Within r²SCAN+rVV10, monoclinic Sr2ZnO2Cl2 [C2/m, No. 12] is found to have an effective mass of electrons of 0.43 mₑ.
Within PBEsol, K3TeO3F3 [R3] (+3% biaxial strain in the (0001) plane, other dimensions held) is found to have an effective mass of electrons of 0.77 mₑ.
Within HSE06, trigonal PbCdSnSe3 [P3m1, No. 156] is found to have an effective mass of electrons of 0.22 mₑ.
tetragonal BaCu2O4 [I41/a, No. 88] was studied in PBEsol (remark: doubtful), where its effective mass of electrons equals 5.73 mₑ.